{"formula": "Ba6IrPtAu2", "sg": "R3, no. 146", "case": "neutral vacant Au site (VAu) (site 1 of 2), supercell size: 30 atoms", "xc": "PBEsol", "DOS within ~0.4 eV of EF [states/eV per atom]": 0.648}
{"formula": "Po", "sg": "Pm-3m", "case": "(111) surface, 11.4 Å film", "xc": "HSE06", "calculated band-gap energy [eV]": 0.00, "observed": "bulk Po (Pm-3m): band gap 0 eV (metallic, no gap)"}
{"formula": "Ga7As5Sb2", "sg": "P1", "xc": "optB88-vdW", "calculated highest occupied to lowest unoccupied eigenvalue gap [eV]": 0.041}
{"formula": "(100) CuGa2AsTe2 surface", "sg": "I-4m2, no. 119", "case": "t_film = 8.3 Å", "xc": "HSE12s", "calculated band-gap energy [eV]": 0.67}
{"formula": "ordered W0.5Mo0.5SSe", "sg": "Pmc21, no. 26", "case": "atomically thin sheet, 1-layer", "xc": "vdW-DF3-opt2", "CBM effective mass [m_e]": 0.42}
{"formula": "ScBi3S6", "sg": "R-3", "xc": "MACE-MPA-0 (machine-learned potential)", "modulus of rigidity (Hill average) [GPa]": 13.64, "E_Hill [GPa]": 37.43, "C11 [GPa]": 69.78, "C12 [GPa]": 35.67, "C13 [GPa]": 44.24, "C33 [GPa]": 53.86}
{"formula": "ZrI2", "case": "S dopant on an I site (SI) (site 1 of 2) in a sheet, 1 out of 24", "xc": "r²SCAN+D3(BJ)-ATM", "total spin moment per cell [μB]": 1, "maximum site-projected spin moment [μB]": 0.553}
{"formula": "La3Ru", "sg": "Pnma, no. 62", "case": "Zr dopant on a La site (ZrLa) (site 1 of 2), Zr doping level: 8.33%", "xc": "r²SCAN+SOC", "DOS within ~0.4 eV of EF [states/eV per atom]": 1.107}